PET-OMat-S (machine-learned potential) run on YCu₄Al₂ (space group I4/mmm) finished: bulk modulus B = 106 GPa
DFT-r2SCAN run on CdIn₂SnAsP₃ (space group Cm) finished: bulk modulus B = 64 GPa